Relaxed structures from a DFT study of these cases:
- H2 adsorbed on amorphous MoO3 with 4.1 OH per nm² (a model of molybdenum's native oxide), carrying the product of O-H* + Ru(acac)2(CO)2 → O-Ru(acac)(CO)2* + Hacac
- the reaction Ru(acac)(CO)2* + H2 → RuH(CO)2* + Hacac on amorphous MoO3 with 4.1 OH per nm² (a model of molybdenum's native oxide), carrying the product of O-H* + Ru(acac)2(CO)2 → O-Ru(acac)(CO)2* + Hacac

They can include metastable forms and reference structures, such as a clean host or a free molecule. Learned potentials proposed many of the starting structures, and made any amorphous part.

A slab (C7H14Mo24O79Ru), relaxed in r2SCAN+rVV10 with the first 43 atoms held:
125
Lattice="13 0 0 -6.5 11.2583 0 0 0 30" pbc="T T F"
O -2.151 4.494 6
O -0.95 9.185 7.229
O 8.567 1.091 7.396
Mo -2.117 4.834 7.626
O -1.539 6.527 7.747
O 6.435 5.624 7.984
O 9.152 5.327 8.115
O -0.499 4.087 8.322
O 10.257 3.019 8.43
O 5.813 8.746 8.506
O 2.169 2.164 8.592
O 3.189 4.625 8.637
Mo -1.074 8.255 8.609
O 0.763 7.199 8.722
Mo 8.963 1.84 8.828
O 2.924 8.847 8.979
O 7.749 3.328 9.081
Mo 7.602 5.463 9.164
O -2.623 8.65 9.317
O 4.824 2.537 9.488
Mo 2.947 3.269 9.6
O 0.022 9.267 9.84
O 9.829 0.616 9.915
O -0.38 1.605 9.937
O 7.693 7.056 9.885
Mo 1.635 8.255 9.87
Mo -0.291 3.282 9.985
O -5.095 9.765 10.029
O 7.378 1.193 10.089
Mo 6.277 8.704 10.109
O -2.503 11.09 10.23
Mo 6.331 2.698 10.397
O 1.331 3.843 10.587
O 6.424 4.612 10.554
O -1.199 6.78 10.633
O 5.244 7.024 10.683
O 5.21 9.742 10.908
Mo -3.538 9.984 10.949
O 9.081 5.018 10.977
O -1.529 3.874 11.064
O 2.178 7.141 11.236
O 3.85 4.557 11.278
O 2.118 9.838 11.312
O 3.055 2.054 11.439
Mo 9.028 0.25 11.62
O 9.085 2.448 11.701
Mo 4.907 5.762 11.881
O -2.707 8.591 11.979
O 5.98 2.447 12.059
Mo 9.671 4.039 12.283
Mo -1.511 7.226 12.259
O 7.139 8.297 12.333
O -4.083 10.918 12.34
O 10.33 0.188 12.655
O 0.156 7.721 12.776
O 7.55 0.517 12.858
O -2.138 5.737 12.94
Mo 2.79 1.713 13.128
O 0.918 2.169 13.051
O 6.136 5.129 13.08
O 3.917 6.656 13.076
Mo 1.944 7.032 13.216
O 11.092 3.07 13.524
O 4.598 0.69 13.586
O 8.603 4.376 13.62
O 1.48 5.531 13.82
O 3.451 3.075 13.86
Mo 6.296 1.171 13.987
Mo 7.088 8.385 14.073
Mo -0.506 2.254 14.243
O -1.885 7.986 14.436
O 2.193 8.124 14.504
O 6.544 2.87 14.638
O 5.659 9.201 14.639
O 12.059 0.642 14.732
O 7.217 6.705 14.798
O -4.502 9.171 14.755
O 2.197 0.774 14.867
Mo 6.712 4.755 14.888
H -2.207 10.696 14.903
H 2.886 9.517 15.049
O 6.596 0.26 15.362
O 3.278 10.371 15.359
O -0.068 3.114 15.654
O 5.273 4.996 15.684
H 8.533 6.834 15.761
O -2.429 10.355 15.794
Mo -2.47 8.353 16.015
H -1.067 4.314 16.259
O 7.918 4.669 16.278
O -3.652 6.849 16.325
Mo 4.872 10.507 16.27
O -1.74 5.022 16.426
Mo -4.346 11.067 16.382
O -6.068 10.73 16.613
O -1.213 8.024 17.057
Mo 9.615 4.748 17.21
O 10.975 0.622 17.266
O 4.865 9.174 17.299
O -3.821 9.318 17.365
O 2.568 0.906 17.58
O 9.655 3.05 17.59
H -4.542 8.791 17.728
H 1.336 3.45 17.932
O 9.53 5.485 18.717
O 7.652 0.065 18.819
O -1.03 2.719 18.817
C 8.625 0.657 18.853
Ru 10.24 1.632 18.907
C 1.225 3.281 19.006
C 0.108 2.313 19.224
H 2.167 2.923 19.409
H 0.958 4.239 19.457
C 0.349 1.071 19.826
O 11.132 0.165 19.97
C 12.402 0.1 20.142
H 1.377 0.843 20.066
H 6.034 9.247 20.094
C 9.652 2.539 20.414
C 6.34 10.062 20.754
H -5.585 10.027 20.913
O 9.293 3.078 21.356
H 5.825 9.911 21.704
H 2.796 10.929 21.703
H 2.201 11.02 22.139

A slab (C7H14Mo24O79Ru), relaxed in r2SCAN+rVV10 with the first 43 atoms held:
125
Lattice="13 0 0 -6.5 11.2583 0 0 0 30" pbc="T T F"
O -2.151 4.494 6
O -0.95 9.185 7.229
O 8.567 1.091 7.396
Mo -2.117 4.834 7.626
O -1.539 6.527 7.747
O 6.435 5.624 7.984
O 9.152 5.327 8.115
O -0.499 4.087 8.322
O 10.257 3.019 8.43
O 5.813 8.746 8.506
O 2.169 2.164 8.592
O 3.189 4.625 8.637
Mo -1.074 8.255 8.609
O 0.763 7.199 8.722
Mo 8.963 1.84 8.828
O 2.924 8.847 8.979
O 7.749 3.328 9.081
Mo 7.602 5.463 9.164
O -2.623 8.65 9.317
O 4.824 2.537 9.488
Mo 2.947 3.269 9.6
O 0.022 9.267 9.84
O 9.829 0.616 9.915
O -0.38 1.605 9.937
O 7.693 7.056 9.885
Mo 1.635 8.255 9.87
Mo -0.291 3.282 9.985
O -5.095 9.765 10.029
O 7.378 1.193 10.089
Mo 6.277 8.704 10.109
O -2.503 11.09 10.23
Mo 6.331 2.698 10.397
O 1.331 3.843 10.587
O 6.424 4.612 10.554
O -1.199 6.78 10.633
O 5.244 7.024 10.683
O 5.21 9.742 10.908
Mo -3.538 9.984 10.949
O 9.081 5.018 10.977
O -1.529 3.874 11.064
O 2.178 7.141 11.236
O 3.85 4.557 11.278
O 2.118 9.838 11.312
O 3.056 2.054 11.438
Mo 9.028 0.25 11.62
O 9.084 2.449 11.7
Mo 4.906 5.762 11.881
O -2.707 8.591 11.979
O 5.98 2.447 12.059
Mo 9.67 4.039 12.283
Mo -1.511 7.225 12.259
O 7.138 8.298 12.334
O -4.083 10.918 12.34
O 10.33 0.188 12.655
O 0.155 7.721 12.777
O 7.55 0.518 12.859
O -2.138 5.735 12.939
O 0.919 2.168 13.05
Mo 2.791 1.713 13.128
O 6.137 5.129 13.08
O 3.917 6.657 13.076
Mo 1.944 7.033 13.216
O 11.092 3.067 13.522
O 4.598 0.689 13.585
O 8.603 4.375 13.62
O 1.48 5.533 13.822
O 3.452 3.074 13.86
Mo 6.296 1.171 13.987
Mo 7.088 8.385 14.073
Mo -0.506 2.251 14.241
O -1.886 7.981 14.437
O 2.194 8.127 14.503
O 6.542 2.871 14.639
O 5.659 9.2 14.642
O 12.062 0.638 14.728
O 7.217 6.705 14.798
O -4.501 9.17 14.755
O 2.2 0.774 14.866
Mo 6.709 4.756 14.888
H -2.204 10.692 14.904
H 2.887 9.52 15.052
O 6.595 0.261 15.362
O 3.279 10.374 15.362
O -0.069 3.11 15.653
O 5.268 4.998 15.681
H 8.532 6.832 15.765
O -2.427 10.352 15.795
Mo -2.47 8.349 16.017
H -1.071 4.305 16.257
O 7.911 4.671 16.28
O -3.653 6.847 16.329
Mo 4.874 10.509 16.271
O -1.746 5.013 16.422
Mo -4.343 11.067 16.382
O -6.066 10.731 16.614
O -1.213 8.019 17.059
Mo 9.611 4.742 17.21
O 10.983 0.628 17.263
O 4.865 9.178 17.304
O -3.82 9.317 17.366
O 2.572 0.905 17.58
O 9.64 3.043 17.583
H -4.541 8.792 17.73
H 1.32 3.443 17.885
O 9.535 5.474 18.721
O 7.678 0.013 18.818
C 8.637 0.628 18.848
O -1.049 2.738 18.808
Ru 10.234 1.631 18.903
C 1.207 3.308 18.963
C 0.095 2.341 19.207
H 2.15 2.965 19.378
H 0.935 4.277 19.383
C 0.347 1.106 19.82
O 11.139 0.18 19.975
C 12.409 0.128 20.145
H 1.378 0.886 20.055
H 6.086 9.28 20.087
C 9.615 2.522 20.407
C 6.361 10.096 20.759
H -5.566 10.082 20.937
O 9.226 3.04 21.349
H -1.056 4.564 21.291
H 5.83 9.928 21.697
H -0.641 4.155 21.751

A slab (C7H12Mo24O79Ru), relaxed in r2SCAN+rVV10 with the first 43 atoms held:
123
Lattice="13 0 0 -6.5 11.2583 0 0 0 30" pbc="T T F"
O -2.151 4.494 6
O -0.95 9.185 7.229
O 8.567 1.091 7.396
Mo -2.117 4.834 7.626
O -1.539 6.527 7.747
O 6.435 5.624 7.984
O 9.152 5.327 8.115
O -0.499 4.087 8.322
O 10.257 3.019 8.43
O 5.813 8.746 8.506
O 2.169 2.164 8.592
O 3.189 4.625 8.637
Mo -1.074 8.255 8.609
O 0.763 7.199 8.722
Mo 8.963 1.84 8.828
O 2.924 8.847 8.979
O 7.749 3.328 9.081
Mo 7.602 5.463 9.164
O -2.623 8.65 9.317
O 4.824 2.537 9.488
Mo 2.947 3.269 9.6
O 0.022 9.267 9.84
O 9.829 0.616 9.915
O -0.38 1.605 9.937
O 7.693 7.056 9.885
Mo 1.635 8.255 9.87
Mo -0.291 3.282 9.985
O -5.095 9.765 10.029
O 7.378 1.193 10.089
Mo 6.277 8.704 10.109
O -2.503 11.09 10.23
Mo 6.331 2.698 10.397
O 1.331 3.843 10.587
O 6.424 4.612 10.554
O -1.199 6.78 10.633
O 5.244 7.024 10.683
O 5.21 9.742 10.908
Mo -3.538 9.984 10.949
O 9.081 5.018 10.977
O -1.529 3.874 11.064
O 2.178 7.141 11.236
O 3.85 4.557 11.278
O 2.118 9.838 11.312
O 3.055 2.054 11.439
Mo 9.028 0.25 11.62
O 9.084 2.448 11.7
Mo 4.907 5.762 11.881
O -2.707 8.591 11.979
O 5.98 2.446 12.059
Mo 9.67 4.039 12.283
Mo -1.511 7.226 12.259
O 7.138 8.297 12.333
O -4.083 10.918 12.34
O 10.33 0.189 12.654
O 0.156 7.72 12.777
O 7.55 0.518 12.859
O -2.139 5.736 12.939
Mo 2.79 1.713 13.129
O 0.919 2.171 13.051
O 6.137 5.129 13.079
O 3.917 6.656 13.077
Mo 1.944 7.031 13.216
O 11.091 3.069 13.523
O 4.597 0.689 13.586
O 8.604 4.375 13.621
O 1.479 5.529 13.819
O 3.452 3.075 13.861
Mo 6.295 1.172 13.987
Mo 7.088 8.385 14.072
Mo -0.506 2.253 14.242
O -1.885 7.984 14.436
O 2.193 8.123 14.504
O 6.542 2.871 14.637
O 5.658 9.199 14.64
O 12.06 0.639 14.727
O 7.218 6.704 14.797
O -4.502 9.171 14.754
O 2.197 0.774 14.866
Mo 6.711 4.756 14.887
H -2.206 10.695 14.904
H 2.885 9.516 15.047
O 6.595 0.262 15.362
O 3.277 10.371 15.356
O -0.071 3.11 15.656
O 5.271 4.999 15.681
H 8.533 6.833 15.76
O -2.429 10.354 15.795
Mo -2.471 8.351 16.015
H -1.07 4.309 16.261
O 7.914 4.669 16.279
O -3.652 6.848 16.324
Mo 4.87 10.509 16.267
O -1.743 5.018 16.427
Mo -4.346 11.067 16.382
O -6.069 10.73 16.612
O -1.214 8.022 17.058
Mo 9.611 4.747 17.211
O 10.974 0.628 17.258
O 4.862 9.179 17.3
O -3.822 9.317 17.365
O 2.567 0.905 17.58
O 9.649 3.05 17.594
H -4.543 8.791 17.728
H 1.33 3.449 17.939
O 9.528 5.487 18.718
O 7.658 0.04 18.821
C 8.625 0.642 18.848
O -1.039 2.719 18.824
Ru 10.235 1.626 18.905
C 1.217 3.277 19.012
C 0.099 2.308 19.225
H 2.158 2.917 19.415
H 0.95 4.234 19.465
C 0.342 1.061 19.817
O 11.124 0.156 19.963
H 6.049 9.239 20.036
C 12.395 0.087 20.127
H 1.37 0.831 20.052
C 9.644 2.52 20.417
C 6.335 10.041 20.72
H -5.592 10.013 20.896
O 9.287 3.048 21.367
H 5.804 9.864 21.657

A slab (C2H6Mo24O77Ru), relaxed in r2SCAN+rVV10 with the first 43 atoms held:
110
Lattice="13 0 0 -6.5 11.2583 0 0 0 30" pbc="T T F"
O -2.151 4.494 6
O -0.95 9.185 7.229
O 8.567 1.091 7.396
Mo -2.117 4.834 7.626
O -1.539 6.527 7.747
O 6.435 5.624 7.984
O 9.152 5.327 8.115
O -0.499 4.087 8.322
O 10.257 3.019 8.43
O 5.813 8.746 8.506
O 2.169 2.164 8.592
O 3.189 4.625 8.637
Mo -1.074 8.255 8.609
O 0.763 7.199 8.722
Mo 8.963 1.84 8.828
O 2.924 8.847 8.979
O 7.749 3.328 9.081
Mo 7.602 5.463 9.164
O -2.623 8.65 9.317
O 4.824 2.537 9.488
Mo 2.947 3.269 9.6
O 0.022 9.267 9.84
O 9.829 0.616 9.915
O -0.38 1.605 9.937
O 7.693 7.056 9.885
Mo 1.635 8.255 9.87
Mo -0.291 3.282 9.985
O -5.095 9.765 10.029
O 7.378 1.193 10.089
Mo 6.277 8.704 10.109
O -2.503 11.09 10.23
Mo 6.331 2.698 10.397
O 1.331 3.843 10.587
O 6.424 4.612 10.554
O -1.199 6.78 10.633
O 5.244 7.024 10.683
O 5.21 9.742 10.908
Mo -3.538 9.984 10.949
O 9.081 5.018 10.977
O -1.529 3.874 11.064
O 2.178 7.141 11.236
O 3.85 4.557 11.278
O 2.118 9.838 11.312
O 3.044 2.049 11.443
Mo 9.03 0.25 11.623
O 9.076 2.453 11.712
Mo 4.901 5.767 11.883
O -2.706 8.591 11.976
O 5.969 2.442 12.056
Mo 9.671 4.045 12.286
Mo -1.507 7.23 12.258
O 7.155 8.274 12.332
O -4.083 10.904 12.348
O 10.325 0.193 12.67
O 7.537 0.513 12.841
O 0.154 7.749 12.77
O -2.127 5.736 12.935
O 0.873 2.065 13.034
Mo 2.762 1.696 13.127
O 6.135 5.123 13.072
O 3.923 6.675 13.076
Mo 1.96 7.112 13.222
O 11.087 3.076 13.515
O 4.581 0.709 13.597
O 8.618 4.403 13.632
O 3.372 3.075 13.867
O 1.5 5.653 13.92
Mo 6.289 1.175 13.974
Mo 7.071 8.394 14.069
Mo -0.516 2.271 14.256
O -1.899 7.973 14.437
O 2.229 8.285 14.432
O 6.57 2.862 14.615
O 5.67 9.295 14.563
O 7.115 6.723 14.835
O -4.5 9.132 14.774
O 12.002 0.743 14.93
O 2.188 0.751 14.89
Mo 6.684 4.766 14.889
H -2.214 10.687 14.918
H 2.881 9.669 15.089
O 6.606 0.251 15.343
O 0.025 3.255 15.543
O 3.302 10.483 15.461
O 5.238 4.931 15.686
O -2.432 10.342 15.808
H -0.899 4.528 15.935
H 8.47 6.846 15.886
Mo -2.484 8.333 16.017
O -1.649 5.166 16.096
O 7.904 4.675 16.251
O -3.661 6.804 16.349
Mo 4.928 10.447 16.373
Mo -4.34 11.054 16.406
O -6.072 10.684 16.647
O 9.831 2.879 16.744
Mo 9.765 4.622 16.855
O -1.215 8.018 17.046
O 4.911 8.963 17.167
O -3.811 9.299 17.375
O 10.949 0.375 17.564
O 2.54 0.897 17.601
Ru 9.017 1.178 17.672
C 7.315 1.874 17.682
O 6.249 2.298 17.713
H -4.51 8.804 17.815
O 9.779 4.95 18.495
C 1.821 10.925 18.471
O 1.379 10.002 18.981
H 9.144 1.776 19.087

A slab (C2H6Mo24O77Ru), relaxed in r2SCAN+rVV10 with the first 43 atoms held:
110
Lattice="13 0 0 -6.5 11.2583 0 0 0 30" pbc="T T F"
O -2.15 4.494 6
O -0.95 9.185 7.229
O 8.567 1.091 7.396
Mo -2.117 4.834 7.626
O -1.539 6.527 7.747
O 6.435 5.624 7.984
O 9.152 5.327 8.115
O -0.499 4.086 8.322
O 10.257 3.019 8.43
O 5.812 8.746 8.506
O 2.169 2.164 8.592
O 3.189 4.625 8.637
Mo -1.074 8.255 8.609
O 0.763 7.199 8.722
Mo 8.962 1.84 8.828
O 2.924 8.847 8.979
O 7.749 3.328 9.081
Mo 7.602 5.463 9.164
O -2.623 8.65 9.317
O 4.824 2.537 9.488
Mo 2.947 3.269 9.6
O 0.022 9.267 9.84
O 9.829 0.616 9.915
O -0.38 1.605 9.937
O 7.693 7.056 9.885
Mo 1.635 8.255 9.87
Mo -0.29 3.282 9.985
O -5.095 9.765 10.029
O 7.378 1.193 10.089
Mo 6.277 8.704 10.109
O -2.503 11.09 10.23
Mo 6.331 2.698 10.397
O 1.331 3.843 10.587
O 6.424 4.612 10.554
O -1.199 6.78 10.633
O 5.244 7.024 10.683
O 5.21 9.742 10.908
Mo -3.538 9.984 10.949
O 9.081 5.018 10.977
O -1.529 3.874 11.064
O 2.178 7.141 11.236
O 3.85 4.557 11.278
O 2.118 9.838 11.312
O 3.058 2.049 11.437
Mo 9.036 0.249 11.621
O 9.075 2.452 11.713
Mo 4.891 5.775 11.888
O -2.717 8.584 11.974
O 5.964 2.437 12.054
Mo 9.669 4.045 12.288
Mo -1.505 7.23 12.258
O -4.095 10.899 12.346
O 7.063 8.255 12.388
O 10.321 0.189 12.681
O 7.533 0.508 12.819
O 0.147 7.786 12.763
O -2.108 5.723 12.924
O 0.888 2.059 13.005
Mo 2.774 1.678 13.114
O 6.111 5.097 13.08
O 3.934 6.714 13.073
Mo 1.992 7.268 13.235
O 11.095 3.058 13.501
O 4.566 0.68 13.562
O 8.622 4.401 13.639
O 3.374 3.05 13.879
Mo 6.275 1.143 13.952
O 1.56 5.905 14.121
Mo 6.991 8.37 14.125
Mo -0.49 2.277 14.23
O 2.293 8.576 14.287
O -1.934 7.915 14.431
O 6.551 2.82 14.617
O 5.612 9.293 14.658
O -4.553 9.088 14.792
O 2.189 0.711 14.886
O 12.083 0.738 14.922
Mo 6.632 4.73 14.896
O 7.038 6.691 14.883
H -2.213 10.586 14.884
H 2.771 10.104 15.233
O 6.578 0.167 15.286
O 0.068 3.281 15.492
O 3.265 10.872 15.59
O 5.185 4.866 15.695
O -2.436 10.261 15.778
H -0.915 4.516 15.879
H 8.433 6.796 15.943
O -1.712 5.1 16.003
Mo -2.498 8.243 16.026
O 7.858 4.608 16.254
O -3.684 6.735 16.374
Mo 4.966 10.573 16.44
Mo -4.315 11 16.387
O 9.82 2.734 16.548
O -6.043 10.592 16.662
Mo 9.734 4.464 16.762
O -1.207 7.928 17.026
O 4.699 9.107 17.222
O -3.777 9.249 17.38
Ru 9.186 0.947 17.549
O 2.571 0.838 17.583
C 7.446 1.534 17.569
O 6.378 1.943 17.647
O 11.292 0.548 17.663
H -4.466 8.77 17.854
O 9.795 4.694 18.417
C 2.14 10.754 18.542
H 9.271 1.727 18.892
O 1.782 9.882 19.189
